Computed values

Crystal	Symmetry	Functional	DOS at the Fermi level (SOC included) [per eV per atom]
IrGa	P213	r²SCAN	0.44